Computed values

rev-vdW-DF2 run on C2H5 adsorbate on Al/Cu-terminated η2-CuAl(001) slab (axes b < c < a) finished: d(C_ads–Al_surf), shortest = 2.01 Å, longest C-H bond length in the adsorbate = 1.11 Å, adsorbate C–C bond length = 1.52 Å
r2SCAN meta-GGA run on Ga-Zn-O in the amorphous phase (Ga:Zn at. ratio 1:1), O atom (bonded to 2 Ga and 1 Zn; 2.90 Å from the defect) at interstitial H (charge -1; as a hydroxyl; nearest metals Ga at 2.5 Å, Ga at 2.6 Å, Zn at 2.6 Å, Zn at 2.9 Å and Zn at 3.4 Å) (remark: not checked against measurements; a learned potential made the glass; metals trap two of the electrons; includes a lasting rearrangement of the glass; without the cell's charged background, about 0.2 eV higher per unit of positive charge; with the core hole its sign may differ) finished: initial-state O 1s core-level shift (CLS) from the mean O binding energy in the defect-free film = -0.13 eV, initial-state chemical shift of the O 1s XPS binding energy from the same atom's defect-free value = -0.24 eV
r2SCAN meta-GGA run on MgSe4Zn3 (space group P-43m, cubic), Sb substitutional on Mg (SbMg), ordered alloy finished: Sb–Se nearest-neighbour bond length for charge +3 = 2.54 Å, off-centre displacement of the Sb atom at charge +3 = 0.01 Å, Sb–Se nearest-neighbour bond length for charge +2 = 2.67 Å, off-centre displacement of the Sb atom at charge +2 = 0.00 Å, Sb–Se nearest-neighbour bond length for charge +1 = 2.76 Å, off-centre displacement of the Sb atom at charge +1 = 0.00 Å
transition-state theory on r2SCAN+rVV10 run on a single Co adatom on Al(111) with In in a quarter of its top layer (remark: not checked against measurements; the adatom is metastable, as it's lower once it enters or rearranges the surface; functionals disagree on its spin; the added element's arrangement is assumed) finished: hop frequency per pathway in the easiest direction at 25 °C = 6.2 s⁻¹, hop frequency per pathway in the easiest direction at 100 °C = 1400 s⁻¹, hop frequency per pathway in the easiest direction at 250 °C = 710000 s⁻¹, hop frequency per pathway in the easiest direction at 400 °C = 2.2e+07 s⁻¹
r2SCAN+rVV10 run on GeSe2 in the amorphous state, reaction Se-Se + H2S → Se-SH + H-Se of one molecule with one Se-Se bond, at one 2.36 Å bond picked as typical, with the attacked Se bonded to 1 Se and 1 Ge, and the leaving Se to 1 Ge and 1 Se at an angle of 98° to the bond (remark: this method missed its lab check on reaction energies; a learned potential made the glass) finished: overall reaction energy from the free gas molecule and guest-free glass to the product (negative if downhill) = 0.34 eV
harmonic transition-state theory on rev-vdW-DF2 run on dissociation of adsorbed SiH2Br into SiHBr* and H* on Si-terminated Mo5Si3(110) (remark: this method missed its lab check on barriers) finished: base-10 logarithm of the forward reaction rate constant in s⁻¹ at 200 °C = 5.6, base-10 logarithm of the forward reaction rate constant in s⁻¹ at 300 °C = 7.0, base-10 logarithm of the forward reaction rate constant in s⁻¹ at 400 °C = 8.0, lg(k_rev/s⁻¹) at 300 °C, site-normalised, unit coverages = 5.9
HSE06 hybrid DFT run on wurtzite ZnS with Ca on 33.3% of the cation sites, stress-free, one quasi-random Zn32Ca16S48 cell, single domain (remark: not checked against measurements) finished: elastic constant C11 = 79 GPa, elastic constant C12 = 47 GPa, elastic constant C13 = 41 GPa, elastic constant C33 = 60 GPa, elastic constant C44 = 18 GPa
r2SCAN+rVV10 run on one Pb atom on free-standing monolayer 1H-WSe2 with O in place of one Se of the upper face, where it lands from above (remark: this method missed its lab check) finished: height above the mid-plane of the sheet = 3.54 Å